First-principles data

We ran HSE06 on r²SCAN geometries on an O atom (bonded to 1 Ga and 3 Zn; 3.18 Å from the defect) at an O vacancy (charge +2; the missing O was bonded to 1 In, 1 Ga and 2 Zn; nearest metals In at 2.4 Å, Zn at 2.4 Å, Ga at 2.6 Å, Zn at 3.0 Å and Zn at 3.2 Å) in non-crystalline InGaZnO4 formed by cooling at 270 kelvin per picosecond (remark: such values missed their lab check; a learned potential made the glass) and found that its nuclear quadrupole coupling constant C_Q of ¹⁷O is 2.43 MHz.